{"compound": "boron nitride", "space_group": "F-43m, No. 216", "system": "hydrogen in an interstitial position complexed with hydrogen in an interstitial position, charge +1, spin 1/2, about C3v symmetry, nucleus: N with 4 B at 1.51 to 1.57 Å, 3.07 Å from the atom with the most spin, mean of 3 alike", "method": "HSE06", "remark": "this charge is never the stable one", "smallest-magnitude principal value of the ¹⁴N hyperfine tensor [MHz]": 5.86, "intermediate-magnitude principal value of the ¹⁴N hyperfine tensor [MHz]": 5.88, "¹⁴N hyperfine A-tensor eigenvalue with the largest absolute value [MHz]": 8.39, "core polarisation term of the ¹⁴N isotropic HFCC [MHz]": -0.60}
{"compound": "net deposition reaction 5Ti(C6H6)2(g) + 6SiH3Cl(g) = Ti5Si3(s) + 10C6H6(g) + 3SiH2Cl2(g) + 6H2(g)", "method": "ωB97M(2) with measured sublimation enthalpies and rev-vdW-DF2's formation energy of the solid", "remark": "the same calculation in ωB97M-V missed its lab check", "enthalpy change of the reaction at 298 K [eV]": -7.10}